Crystal; Theory; Bulk modulus [GPa]
suredaite (PbSnS3); r²SCAN+rVV10; 36